First-principles data

crystal & space group & system & method & remark & result \\
\hline
diamond cubic Si & Fd-3m & interstitial Mo, in the lowest form on its migration path & DFT (PBEsol) & the same calculation in r2SCAN missed its lab check & isotropic principal value of the elastic dipole (positive if it expands the crystal) (charge 0) 0.7 eV \\
B2 NiAl & Pm-3m & Mg on Ni's site & r2SCAN meta-GGA & not checked against measurements & isotropic principal value of the elastic dipole (positive if it expands the crystal) 10.1 eV \\
zinc-blende SiGe & F-43m & N on Si's site, an ordered alloy, in its lowest form at each charge & r2SCAN meta-GGA & not checked against measurements & isotropic principal value of the elastic dipole (positive if it expands the crystal) (charge +1, Fermi level at the valence band top) -10.6 eV \\